Calculated properties

CrF6K (space group R-3, rhombohedral) | r²SCAN+U | electrons per atom (filled shells, K 3p) 6.0 | band centre from the valence band top (filled shells, K 3p) -10.00 eV | electrons per atom (filled shells, Cr 3d) 3.6 | band centre from the valence band top (filled shells, Cr 3d) -4.47 eV | electrons per atom (filled shells, F 2p) 5.5 | band centre from the valence band top (filled shells, F 2p) -2.87 eV
NaBaNdSi3O9 (space group P212121) | r2SCAN meta-GGA | electrons per atom (filled shells, Ba 5p) 5.9 | band centre from the valence band top (filled shells, Ba 5p) -9.71 eV | electrons per atom (filled shells, Nd 5d) 1.2 | band centre from the valence band top (filled shells, Nd 5d) -2.41 eV | electrons per atom (filled shells, Si 3p) 0.9 | band centre from the valence band top (filled shells, Si 3p) -3.89 eV
LaMg9Rh2 (space group I41/amd) | r2SCAN meta-GGA | electrons per atom (filled shells, La 5d) 2.9 | band centre from the Fermi level (filled shells, La 5d) -1.35 eV | electrons per atom (filled shells, La 4f) 0.1 | band centre from the Fermi level (filled shells, La 4f) -0.97 eV | electrons per atom (filled shells, Rh 4d) 9.0 | band centre from the Fermi level (filled shells, Rh 4d) -2.07 eV
Ca3Mg9Rh2 (space group Immm) | r2SCAN meta-GGA | electrons per atom (filled shells, Rh 4d) 9.0 | band centre from the Fermi level (filled shells, Rh 4d) -1.96 eV
Y2Zn3Ge (space group Pmm2) | r2SCAN meta-GGA | electrons per atom (filled shells, Y 4d) 2.4 | band centre from the Fermi level (filled shells, Y 4d) -2.01 eV | electrons per atom (filled shells, Zn 3d) 9.9 | band centre from the Fermi level (filled shells, Zn 3d) -7.44 eV | electrons per atom (filled shells, Ge 4s) 1.5 | band centre from the Fermi level (filled shells, Ge 4s) -8.90 eV
HfNbTaTi (space group P4mm, tetragonal) | r2SCAN meta-GGA | electrons per atom (filled shells, Hf 5d) 3.0 | band centre from the Fermi level (filled shells, Hf 5d) -1.52 eV | electrons per atom (filled shells, Ti 3d) 2.8 | band centre from the Fermi level (filled shells, Ti 3d) -1.15 eV | electrons per atom (filled shells, Ta 5d) 4.0 | band centre from the Fermi level (filled shells, Ta 5d) -1.69 eV
CsF12Mo3Rb2 (space group R-3m, rhombohedral) | r²SCAN+U | electrons per atom (filled shells, Cs 5p) 6.0 | band centre from the valence band top (filled shells, Cs 5p) -6.68 eV | electrons per atom (filled shells, Rb 4p) 6.0 | band centre from the valence band top (filled shells, Rb 4p) -9.75 eV | electrons per atom (filled shells, Mo 4d) 3.8 | band centre from the valence band top (filled shells, Mo 4d) -2.78 eV
Bi2HgK4 (space group R-3m, rhombohedral) | r²SCAN+rVV10 | electrons per atom (filled shells, K 3p) 6.0 | band centre from the valence band top (filled shells, K 3p) -14.74 eV | electrons per atom (filled shells, Hg 5d) 9.9 | band centre from the valence band top (filled shells, Hg 5d) -7.06 eV | electrons per atom (filled shells, Bi 6s) 1.8 | band centre from the valence band top (filled shells, Bi 6s) -9.82 eV
Na3Se6UY2 (space group C2/m, monoclinic) | r²SCAN+rVV10 | electrons per atom (filled shells, Y 4d) 1.8 | electrons per atom (filled shells, U 6d) 2.0 | electrons per atom (filled shells, U 5f) 3.2 | band centre from the valence band top (filled shells, U 5f) -0.20 eV | electrons per atom (filled shells, Se 4p) 4.8 | band centre from the valence band top (filled shells, Se 4p) -3.54 eV
BaGaNiZn2 (space group P4/mmm, tetragonal) | r2SCAN meta-GGA | electrons per atom (filled shells, Ba 5p) 5.9 | band centre from the Fermi level (filled shells, Ba 5p) -13.84 eV | electrons per atom (filled shells, Ni 3d) 9.0 | band centre from the Fermi level (filled shells, Ni 3d) -2.35 eV | electrons per atom (filled shells, Zn 3d) 10 | band centre from the Fermi level (filled shells, Zn 3d) -7.37 eV
Ca2CuFeO3S (space group P4/nmm, tetragonal) | r2SCAN meta-GGA | electrons per atom (filled shells, S 3p) 5.2 | band centre from the valence band top (filled shells, S 3p) -3.88 eV
Ca11Zn4In9 (space group Cmmm) | r2SCAN meta-GGA | electrons per atom (filled shells, Zn 3d) 10 | band centre from the Fermi level (filled shells, Zn 3d) -7.41 eV | electrons per atom (filled shells, In 5s) 1.5 | band centre from the Fermi level (filled shells, In 5s) -5.27 eV | electrons per atom (filled shells, In 5p) 3.0 | band centre from the Fermi level (filled shells, In 5p) -1.70 eV
GeNiO3 (space group R-3, rhombohedral) | r²SCAN+U | electrons per atom (filled shells, O 2p) 5.1 | band centre from the valence band top (filled shells, O 2p) -2.99 eV
Y2PtSi3 (space group Imm2) | r2SCAN meta-GGA | electrons per atom (filled shells, Y 4d) 2.1 | band centre from the Fermi level (filled shells, Y 4d) -2.61 eV | electrons per atom (filled shells, Pt 5d) 9.0 | band centre from the Fermi level (filled shells, Pt 5d) -4.02 eV | electrons per atom (filled shells, Si 3p) 3.0 | band centre from the Fermi level (filled shells, Si 3p) -3.66 eV
Br5FeI (space group C2/c, monoclinic) | r²SCAN+U+rVV10 | electrons per atom (filled shells, Fe 3d) 5.9 | band centre from the Fermi level (filled shells, Fe 3d) -6.40 eV | electrons per atom (filled shells, I 5p) 4.5 | band centre from the Fermi level (filled shells, I 5p) -3.71 eV | electrons per atom (filled shells, Br 4p) 5.4 | band centre from the Fermi level (filled shells, Br 4p) -2.69 eV
C5H5N3OS (space group P2_1/c, monoclinic) | r²SCAN+rVV10 | electrons per atom (filled shells, C 2p) 2.5 | band centre from the valence band top (filled shells, C 2p) -5.22 eV | electrons per atom (filled shells, H 1s) 0.6 | band centre from the valence band top (filled shells, H 1s) -6.25 eV | electrons per atom (filled shells, O 2p) 4.7 | band centre from the valence band top (filled shells, O 2p) -4.99 eV
Bi4Fe5LaO15 (space group P1, triclinic) | r²SCAN+U | electrons per atom (filled shells, La 5d) 1.1 | band centre from the valence band top (filled shells, La 5d) -3.07 eV | electrons per atom (filled shells, La 4f) 0.2 | band centre from the valence band top (filled shells, La 4f) -2.15 eV | electrons per atom (filled shells, Bi 6s) 1.8 | band centre from the valence band top (filled shells, Bi 6s) -8.40 eV
AgCu2Se3 (space group Cc, monoclinic) | r2SCAN meta-GGA | electrons per atom (filled shells, Ag 4d) 9.7 | band centre from the Fermi level (filled shells, Ag 4d) -3.94 eV | electrons per atom (filled shells, Cu 3d) 9.5 | band centre from the Fermi level (filled shells, Cu 3d) -2.73 eV | electrons per atom (filled shells, Se 4p) 4.7 | band centre from the Fermi level (filled shells, Se 4p) -3.01 eV
GePd5Sc (space group P4/mmm, tetragonal) | r2SCAN meta-GGA | electrons per atom (filled shells, Sc 3d) 1.7 | band centre from the Fermi level (filled shells, Sc 3d) -2.53 eV | electrons per atom (filled shells, Pd 4d) 9.3 | band centre from the Fermi level (filled shells, Pd 4d) -2.97 eV | electrons per atom (filled shells, Ge 4s) 1.4 | band centre from the Fermi level (filled shells, Ge 4s) -9.40 eV
ScPdAl3 (space group Pnma) | r2SCAN meta-GGA | electrons per atom (filled shells, Sc 3d) 1.8 | band centre from the Fermi level (filled shells, Sc 3d) -1.54 eV | electrons per atom (filled shells, Pd 4d) 9.3 | band centre from the Fermi level (filled shells, Pd 4d) -4.56 eV | electrons per atom (filled shells, Al 3p) 2.3 | band centre from the Fermi level (filled shells, Al 3p) -3.34 eV
Ca4PdAg3 (space group Pmm2) | r2SCAN meta-GGA | electrons per atom (filled shells, Pd 4d) 9.7 | band centre from the Fermi level (filled shells, Pd 4d) -2.67 eV | electrons per atom (filled shells, Ag 4d) 9.9 | band centre from the Fermi level (filled shells, Ag 4d) -5.19 eV
HgI6In2Zn2 (space group P-1, triclinic) | r²SCAN+rVV10 | electrons per atom (filled shells, Hg 5d) 10 | band centre from the valence band top (filled shells, Hg 5d) -5.77 eV | electrons per atom (filled shells, Zn 3d) 10 | band centre from the valence band top (filled shells, Zn 3d) -7.08 eV | electrons per atom (filled shells, In 5s) 1.9 | band centre from the valence band top (filled shells, In 5s) -3.12 eV
Cl6CoMnNa (space group C2/c, monoclinic) | r²SCAN+U | electrons per atom (filled shells, Co 3d) 7.2 | band centre from the valence band top (filled shells, Co 3d) -3.02 eV | electrons per atom (filled shells, Mn 3d) 5.0 | band centre from the valence band top (filled shells, Mn 3d) -3.77 eV | electrons per atom (filled shells, Cl 3p) 5.6 | band centre from the valence band top (filled shells, Cl 3p) -2.12 eV
Ge4Ni2SrY (space group Amm2, orthorhombic) | r2SCAN meta-GGA | electrons per atom (filled shells, Y 4d) 2.1 | band centre from the Fermi level (filled shells, Y 4d) -2.71 eV | electrons per atom (filled shells, Ni 3d) 8.9 | band centre from the Fermi level (filled shells, Ni 3d) -2.22 eV | electrons per atom (filled shells, Ge 4s) 1.5 | band centre from the Fermi level (filled shells, Ge 4s) -8.91 eV